First-principles data

DFT (r2SCAN) gives MnNiBa6 (P-31c) (remark: not the ground state) a magnetization M of 0.36 Bohr magnetons per atom.